Task: estimate the HSE06 + Boltzmann transport with a constant mean free path result for LaPt₂B₂C in I4/mmm, No. 139 (crystal structure from r2SCAN) (remark: the same calculation in r2SCAN missed its lab check).
Answer: Hall carrier density at 295 K from the absolute value of the average Hall coefficient 2.63 ×10²² cm⁻³ and Hall mobility at 295 K normalized to a 1 nm mean free path 1.82 cm2/V·s

Task: estimate the transition-state theory on optB88-vdW//r2SCAN+rVV10 result for the reaction [C7H5O2]* + Ru(EtCp)2 → EtCp* + [C7H5O2]Ru(EtCp) (Ru(EtCp)2 = bis(ethylcyclopentadienyl)ruthenium) at a full inhibitor layer of benzoic acid (bound by PhCOOH + OH* → C7H5O2* + H2O; 0.7 per nm²) on methylated amorphous SiO2 (a model of SiOCH), with 2.8 Si-CH3 and 1.4 OH per nm² (1.45 nm² cell, gas at 10 Pa) (remark: not checked against measurements; a higher saddle may lie on the way; from a constrained structure, not a true saddle; one patch of a glass that a learned potential made; the slab may have a lower form; with estimated vibrations).
Answer: common logarithm of the net per-site reaction rate in s⁻¹ at 150 °C, competition from other reactions ignored -35.8, common logarithm of the net per-site reaction rate in s⁻¹ at 250 °C, competition from other reactions ignored -29.2 and common logarithm of the net per-site reaction rate in s⁻¹ at 350 °C, competition from other reactions ignored -24.7

Q: What does r2SCAN-D4//ωB97X-D3(BJ) give for dissociative ionization of gas-phase CF₃O by electron impact to give CF₃⁺ + O + 2e⁻ (parent molecule: trifluoromethoxy radical) (remark: not checked against measurements)?
A: The thermodynamic threshold (T = 0 K) is 13.36 eV.

Q: What does ωB97X-D3(BJ) give for gaseous SiH2(OH)2 (name: dihydroxysilane)?
A: The Si–H distance (center to ligand) is 1.479 Å, the Si–O distance (center to ligand) is 1.646 Å, the ∠H–Si–H is 113 degrees, the smallest H–Si–O valence angle is 104 degrees, the largest angle subtended at Si by H and O is 111 degrees and the ∠O–Si–O is 113 degrees.

Q: What does GGA-PBEsol give for (Ga, Li) co-doped anatase TiO₂ (1 Ga_Ti + 1 Li_i in 8 f.u.) (relaxed to zero stress, lowest-energy configuration sampled, SG P222, axes as in ideal anatase, a ≤ b) (remark: the same calculation in PBEsol on the r2SCAN+rVV10 structure missed its lab check)?
A: The aa component of the electronic dielectric tensor is 6.44, the electronic dielectric constant ε∞ along b is 6.44 and the cc component of the high-frequency dielectric tensor ε∞ is 5.88.

Task: estimate the ωB97X-D3(BJ) result for gaseous GeCl2(py)⁻ (doublet, anion of: dichloro(pyridine)germanium).
Answer: Ge–Cl distance (center to ligand) 2.294 Å, Ge–N separation 1.945 Å, ∠Cl–Ge–Cl 95 degrees, smallest Cl–Ge–N valence angle 95 degrees and largest angle subtended at Ge by Cl and N 96 degrees

Q: What does rev-vdW-DF2//r2SCAN+rVV10 give for SiH3(NMe2) adsorbed on amorphous HfO2 with 6.7 F per nm² (associative (non-dissociative) adsorption at 0.84 nm⁻²) (remark: not checked against measurements; one small patch, and a learned potential made the glass; the surface is metastable, as it has a lower form)?
A: The adsorption energy, defined as E(adsorbate/surface) − E(surface) − E(free adsorbate) is -1.13 eV.

Q: What does r2SCAN-D4//ωB97X-D3(BJ) give for the gas-phase dissociative electron attachment e⁻ + CuBr2 → CuBr + Br⁻ (remark: not checked against measurements; the double hybrid and the other functionals disagree)?
A: The thermodynamic threshold (T = 0 K) is -0.53 eV.

Q: What does HSE06 ΔSCF on r2SCAN geometries give for a metal with a share of the trapped electrons at interstitial H (charge -1; with two electrons trapped on metals) in amorphous InGaZnO4 (remark: not checked against measurements; a learned potential made the glass; some sites may ionize in a larger cell; some sites aren't minima in HSE06; most sites include a lasting rearrangement of the glass; most sites are probably less stable than at charge +1)?
A: The intersite spread in the chemical shift of the In 3d photoelectron binding energy (1σ, restricted to the 67 sites where that atom is In) is 0.32 eV and the intersite spread in the chemical shift of the Zn 2p photoelectron binding energy (1σ, restricted to the 23 sites where that atom is Zn) is 0.37 eV.

Task: estimate the scalar-relativistic ωB97M-V result for the nitrogen–vanadium neutral-atom pair in isolation (lowest electronic state found, head-on collision, vs. center-of-mass energy) (remark: not checked against measurements).
Answer: r_min(E = 1 eV) 1.187 Å, r_min(E = 3 eV) 1.145 Å, r_min(E = 10 eV) 1.046 Å, r_min(E = 30 eV) 0.902 Å, r_min(E = 100 eV) 0.716 Å and r_min(E = 300 eV) 0.541 Å

Task: estimate the r2SCAN+rVV10 result for a nonpolar o-phase (Pbcn) Hf₀.₅Zr₀.₅O₂ (011) film with 8 layers of metal ions and vacuum on both sides (indexed with a = 4.9 Å, b = 5.7 Å, c = 5.2 Å, alternating Hf/Zr layers, no adsorbates) (remark: not checked against measurements).
Answer: distance between cation planes 7 and 8, counting from the side with the higher vacuum potential 1.553 Å

Q: What does r2SCAN+rVV10 give for polar orthorhombic (Pca21) HfO2 with Mg on 3.12% of the cation sites and compensating vacancies on 1.56% of the O sites ((111) film at +3% biaxial strain, one quasi-random Hf31MgO63 cell)?
A: The volumetric mass density is 9.952 g/cm^3 and the effective phonon frequency of the polar modes is 266 cm^-1.

Task: estimate the ωB97X-D3(BJ) result for gaseous SiCl3(dmp) (name: trichloro(3-dimethylaminopropyl)silane).
Answer: ∠C–Si–N 72 degrees, narrowest Cl–Si–Cl angle 103 degrees, largest Cl–Si–Cl bond angle 111 degrees, smallest Cl–Si–N valence angle 76 degrees and largest angle subtended at Si by Cl and N 176 degrees

Q: What does RPBE//rev-vdW-DF2 give for the reaction SiCl3N(CH3)2* → SiCl2N(CH3)2* + Cl* on Co/Si-terminated CoSi(100) (remark: DFT didn't follow the whole path)?
A: The apparent activation barrier, referenced to the gas-phase reactant is 0.83 eV.

Q: What does optB88-vdW//r2SCAN+rVV10 give for the reaction MoCl5 → MoCl4* + Cl* at a full inhibitor layer of (dimethylamino)dimethyl(octyl)silane (bound by SiMe2(nOct)(NMe2) → SiC11H26N* + CH3*; 1.3 per nm²), less one molecule per cell, on bare W(110) (1.48 nm² cell) (remark: not checked against measurements; from a constrained structure, not a true saddle; other bonds change too; the inhibitors move aside, over an unknown barrier)?
A: The TS energy relative to separated reactants is -5.81 eV, the activation energy Ea referenced to the adsorbed state is 0.58 eV and the ETS(inhibited) − ETS(uninhibited), each at its best site is 0.19 eV.

Task: estimate the ωB97X-D3(BJ) result for gaseous In(SiCl3)Cl2⁺ (doublet, cation of: dichloro(trichlorosilyl)indium).
Answer: In–Si separation 2.782 Å, In–Cl distance (center to ligand) 2.244 Å, ∠Cl–In–Cl 147 degrees and ∠Cl–In–Si 106 degrees

Q: What does r2SCAN+rVV10 give for h-BN-like Al₀.₆₇Sc₀.₃₃N with 16.7% La substitution on the cation sublattice, layers constrained to be planar (+1% biaxial strain relative to the wurtzite phase's (0001) plane, one Al₂₄Sc₁₆La₈N₄₈ SQS cell)?
A: The effective coordination number of aluminum is 3.6, the mean bond distance of Al to its bonded neighbours is 1.897 Å, the effective coordination number of scandium is 4.3, the mean bond distance of Sc to its bonded neighbours is 2.104 Å, the effective coordination number of lanthanum is 4.3 and the mean bond distance of La to its bonded neighbours is 2.356 Å.

Task: estimate the a mean-field microkinetic model on RPBE//rev-vdW-DF2 (worse than guessing on published processes) result for thermal ALD of Al3Sc on Al/Sc-terminated Al3Sc(111) from Sc(Me-amd)Cp2, then AlCl3, then H2 (doses: 10 Pa for 2 s then 100 Pa for 10 s then 100 Pa for 10 s, with 5 s purges, Me-amd: N,N'-dimethylacetamidinate) (remark: this model missed its lab check; the model has no sink for the precursor's carbon, so any that stays limits growth; saturation is unsure, as dense layers rebuild the surface; no growth of Al3Sc; that may be false, as this functional puts deposition too far uphill).
Answer: net per-cycle Al growth at 200 °C -0.28 atoms/nm² and net per-cycle Sc growth at 200 °C -0.092 atoms/nm²

Q: What does HISS give for interstitial oxygen near the interface between amorphous HfO₂ and the underlying amorphous In₃GaZn₂O₈ (1.8 Å into the amorphous In3GaZn2O8 from interface 1, bonded to 1 Hf + 1 In + 1 O at charge +2, bonded to 2 Hf + 1 Zn at charge -2, Fermi level at the VBM of amorphous In3GaZn2O8, against O2 molecules) (remark: one site in one model; its depth differs with its charge; not checked against measurements)?
A: The E^f (q = +2) is 0.21 eV, the E^f (q = +1) is 0.07 eV, the E^f (q = -1) is 3.20 eV and the E^f (q = -2) is 4.96 eV.

Q: What does r2SCAN+rVV10 give for a surface Ge atom (bonded to H and 3 Ge; 0.7 Å below the adsorbate-free surface's top heavy atom) beside reacted B2H6 (rearranged) on Ge(100)-p(2×2) (clean, buckled dimers) (coverage 0.78 × 10¹⁴ cm⁻²) (remark: other products may be lower)?
A: The bond distance R(Ge–H) is 1.75 Å, the smallest bonded Ge–Ge distance is 2.45 Å and the longest Ge–Ge bond length is 2.48 Å.

Task: estimate the r2SCAN ΔSCF result for a Ta substitutional on Zr in m-ZrO₂ (charge +1, atom: O with 1 Ta at 1.94 Å and 2 Zr at 2.15 to 2.23 Å, 1.9 Å from the defect) (remark: such values missed their lab check).
Answer: O 1s binding energy shift with respect to the corresponding site in the pristine bulk 0.63 eV, O 1s binding energy minus its site-averaged value in the defect-free lattice 0.41 eV, initial-state component of the oxygen 1s XPS chemical shift, referenced to the same crystallographic site in the defect-free host 0.69 eV and screening contribution to the O 1s binding-energy shift with respect to the corresponding site in the pristine crystal -0.06 eV

Task: estimate the r²SCAN result for interstitial Cu in Cu2Al3 in P-3m1 (remark: this method missed its lab check on diffusion in compounds).
Answer: migration barrier perpendicular to the c axis 1.31 eV and activation enthalpy of diffusion perpendicular to c, ΔHf + ΔHm, at stoichiometry and 300 °C 1.72 eV

Task: estimate the r²SCAN result for RuSi in Pm3̄m, No. 221 (under [111] uniaxial tensile stress).
Answer: length of the most stretched Ru–Si bond at 0% tensile strain 2.523 Å, length of the most stretched Ru–Si bond at 1% tensile strain 2.548 Å, length of the most stretched Ru–Si bond at 2.5% tensile strain 2.586 Å, length of the most stretched Ru–Si bond at 5% tensile strain 2.649 Å and length of the most stretched Ru–Si bond at 7.5% tensile strain 2.712 Å

Task: estimate the r2SCAN+rVV10 result for W-site-doped 2H-WSe₂ (P63/mmc) with an atomic ratio Re/(W + Re) of 4.17% (6.7×10²⁰ cm⁻³) (bulk layered crystal, periodic array of neutral dopants, at the undoped r2SCAN+rVV10 lattice, site symmetry mm2) (remark: not checked against measurements; another form is close in energy, and other methods may prefer it).
Answer: average Re nearest-neighbor distance 2.518 Å, min. NN distance of Re 2.481 Å, maximum nearest-neighbor (NN) distance d_max of Re 2.537 Å, distance of Re from the ideal lattice position 0.16 Å, magnetic moment per dopant atom 0.95 μ_B and average first-nearest-neighbor (1NN) distance at the host site prior to substitution 2.533 Å

Q: What does ωB97M-V//ωB97X-D3(BJ) give for the gas-phase reaction e + CF₂Cl₂ → CF₂Cl + Cl⁺ + 2e?
A: The thermodynamic threshold (T = 0 K) is 16.50 eV.

Q: What does ωB97M-V//ωB97X-D3(BJ) give for the gas-phase dissociation Zr(NMe2)(OH)2⁺ → Zr(NMe2)(OH)⁺ + OH (remark: not checked against measurements)?
A: The E_diss at 0 K is 5.50 eV.

Task: estimate the a collision-limit estimate on ωB97M-V//PBE0-D3(BJ) result for the gas-phase reaction Li(acnac) → Li + acnac (acnac: 4-methylamino-3-penten-2-onato) (remark: not checked against measurements).
Answer: log10 of the upper-bound first-order rate constant (s⁻¹) in the high-pressure limit at 200 °C -30.9, log10 of the upper-bound first-order rate constant (s⁻¹) in the high-pressure limit at 300 °C -22.5 and log10 of the upper-bound first-order rate constant (s⁻¹) in the high-pressure limit at 400 °C -16.7

Task: estimate the transition-state theory on rev-vdW-DF2//r2SCAN+rVV10 result for MoO2Cl2 adsorbed on a full inhibitor layer of isopropanol (bound by iPrOH → C3H7O* + ½ H2; 3.9 per nm²) on clean molybdenum (110) surface (1.54 nm² supercell) (remark: not checked against measurements; with estimated vibrations).
Answer: Arrhenius Ea for molecular desorption at 400 °C 0.71 eV, log10 of the molecular desorption rate constant in s⁻¹ at 250 °C 11.3 and log10 of the molecular desorption rate constant in s⁻¹ at 400 °C 12.8

Q: What does r²SCAN give for Ca and Si co-doped wurtzite AlN (8.33% and 8.33% of cation sites, respectively) ((0001) epitaxial film, -1% biaxial strain, alloy modeled by one Al₄₀Ca₄Si₄N₄₈ SQS, polarization reversal of 48 formula units along the lowest path found without constraints) (remark: not checked against measurements)?
A: The polarization switching barrier is 80.1 meV per formula unit.

Task: estimate the LDA result for monoclinic (P21/c) ZrO2 with Se on 6.25% of the anion sites (relaxed lattice, Zr₃₂O₆₀Se₄ simulation cell) (remark: not checked against measurements).
Answer: calculated bandgap (counting any defect levels) 1.47 eV

Task: estimate the r2SCAN ΔSCF on r2SCAN+rVV10 geometries result for a C atom (in C8H24N4Ta; bonded to 3 H and N; one of 8 alike) of reacted Ta(NMe2)5 (split into C6H18N3Ta (on Si) and 2 × C2H6N (on Si)) on Si(100)-p(2×2) (clean, buckled dimers) (coverage 0.85 × 10¹⁴ cm⁻²) (remark: its lab check passed, but had no case like this; other products may be lower).
Answer: C 1s core ionization energy (relative to the vacuum level of the surface with no adsorbate, calibrated using one experimental peak) 291.36 eV

Q: What does dielectric-dependent range-separated hybrid r2SCAN give for substitutional defect Si_S in an unsupported 2H-MoS₂ sheet one monolayer thick (remark: such values missed their lab check)?
A: The (0/-1) acceptor level above the valence band is 1.25 eV, the (0/-1) acceptor level below the conduction band is 1.50 eV, the defect level ε(0/-1) with respect to the vacuum level is -5.41 eV, the (-1/-2) double acceptor level above the valence band is 2.94 eV, the (-1/-2) double acceptor level below the conduction band is -0.19 eV and the defect level ε(-1/-2) with respect to the vacuum level is -3.72 eV.